| Crystal | Space group | Functional | Result |
|---|---|---|---|
| hexagonal YPO4 | P6222 | r²SCAN | basal-plane hole effective mass 4.3 m0; hole mass parallel to the c-axis 2.6 m0 |
| MgGa2O4 | P4122 | r²SCAN | basal-plane hole effective mass 1.6 m0; hole mass parallel to the c-axis 3.9 m0 |
| orthorhombic Li4SrCaSi2O8 | Pbcm, #57 | r²SCAN | hole mass parallel to the c-axis 2.8 m0; hole mass along the b-axis 3.8 m0; effective hole mass parallel to a 6.0 m0 |
| monoclinic BaSr5S6 | C2/m, #12 | r²SCAN+rVV10 | hole mass along the b-axis 0.92 m0; effective mass of holes at an angle of 7° to [101] 0.94 m0; effective mass of holes at an angle of 7° to [10−1] 0.96 m0 |
| triclinic RbAlUS4 | P-1, #2 | r²SCAN+rVV10 | effective mass of holes at an angle of 16° to [1−10] 19 m0; effective mass of holes at an angle of 17° to [110] 24 m0 |
| tetragonal KTl2CeOF5 | I4mm, #107 | r²SCAN | basal-plane hole effective mass 43 m0; hole mass parallel to the c-axis 2.3 m0 |
| tetragonal GdTeCl | P4/nmm, #129 | r²SCAN+rVV10 | basal-plane hole effective mass 0.36 m0; hole mass parallel to the c-axis 2.8 m0 |
| rhombohedral SrIn2P2 | R-3m, #166 | r²SCAN+rVV10 | basal-plane hole effective mass 0.62 m0; hole mass parallel to the c-axis 0.078 m0 |
| orthorhombic K2[B(OH)3](C2O4) | Pnma, #62 | r²SCAN+rVV10 | effective hole mass parallel to a 12 m0; hole mass parallel to the c-axis 18 m0 |
| triclinic TiTaV2O6 | P1, #1 | r²SCAN+U | hole eff. mass (18° from bc-plane normal) 2.9 m0; effective hole mass along a direction 16 degrees from the crystallographic b axis 7.6 m0; effective hole mass along a direction tilted 10° from the c axis 14 m0 |
| rhombohedral K4NpPu3O8 | R-3m, #166 | r²SCAN | basal-plane hole effective mass 15 m0 |
| orthorhombic Cu3O2(AsO4) | Cmc21, #36 | r²SCAN | hole mass parallel to the c-axis 4.5 m0; hole mass along the b-axis 8.2 m0; effective hole mass parallel to a 11 m0 |